Simulation summary

At the SevenNet-0 (machine-learned potential) level, Sr2TaTiO6 (space group Fm-3m) (remark: doubtful: the cell and its end members may not have kept one structure) shows an energy of mixing from SrTiO3 and SrTaO3 in the Pm-3m structure of -49.15 meV/atom.